* trigonal Rb3LiSc2Cl9 in P-3m1: r2SCAN+rVV10 resistivity–mean free path product along the worst axis 320 ×10⁻¹⁶ Ω m², transport spin polarisation 100 %
* RhCoLaAs<sub>2</sub> in P4/nmm, tetragonal: DFT-r2SCAN resistivity–mean free path product along the worst axis 30.8 ×10⁻¹⁶ Ω m², transport spin polarisation 26 %
* Zn<sub>3</sub>AuPdRhZr<sub>3</sub> in P-6, hexagonal: DFT-r2SCAN resistivity–mean free path product along the worst axis 32.8 ×10⁻¹⁶ Ω m²
* Nb<sub>2</sub>YGe<sub>2</sub> in I4/mmm, tetragonal: DFT-r2SCAN resistivity–mean free path product along the worst axis 39.8 ×10⁻¹⁶ Ω m²
* Ru<sub>3</sub>Ta<sub>2</sub>Hf in Cmmm, orthorhombic: DFT-r2SCAN resistivity–mean free path product along the worst axis 13.4 ×10⁻¹⁶ Ω m², transport spin polarisation 16 %
* SnCrAuSe<sub>3</sub> in Cmcm, orthorhombic: DFT-r2SCAN resistivity–mean free path product along the worst axis 156 ×10⁻¹⁶ Ω m², transport spin polarisation 82 %
* SnCuLu in P6<sub>3</sub>mc, hexagonal: DFT-r2SCAN resistivity–mean free path product along the worst axis 112 ×10⁻¹⁶ Ω m²
* PtZrSc<sub>2</sub> in Cmcm, orthorhombic: DFT-r2SCAN resistivity–mean free path product along the worst axis 31.1 ×10⁻¹⁶ Ω m², transport spin polarisation -8 %
* Mg6Ni2In in Immm: DFT-r2SCAN resistivity–mean free path product along the worst axis 19.2 ×10⁻¹⁶ Ω m²
* Np<sub>6</sub>BaF<sub>25</sub> in R-3m, rhombohedral: r2SCAN+U resistivity–mean free path product along the worst axis 262 ×10⁻¹⁶ Ω m², transport spin polarisation 100 %
* RhYGe in Cmcm, orthorhombic: DFT-r2SCAN resistivity–mean free path product along the worst axis 39.9 ×10⁻¹⁶ Ω m²
* U2RhC2 in I4/mmm: DFT-r2SCAN resistivity–mean free path product along the worst axis 30.7 ×10⁻¹⁶ Ω m², transport spin polarisation 10 %
* SnTaZr in P4/nmm, tetragonal: DFT-r2SCAN resistivity–mean free path product along the worst axis 30.1 ×10⁻¹⁶ Ω m²
* In<sub>3</sub>Pt<sub>2</sub>Ba<sub>3</sub> in Cmcm, orthorhombic: DFT-r2SCAN resistivity–mean free path product along the worst axis 52.6 ×10⁻¹⁶ Ω m²
* Mn<sub>6</sub>ZrGe<sub>6</sub> in P6/mmm, hexagonal: DFT-r2SCAN resistivity–mean free path product along the worst axis 65.2 ×10⁻¹⁶ Ω m²
* ordered Mg<sub>0.75</sub>Cd<sub>0.25</sub> in P6<sub>3</sub>/mmc, hexagonal: DFT-r2SCAN resistivity–mean free path product along the worst axis 15.0 ×10⁻¹⁶ Ω m²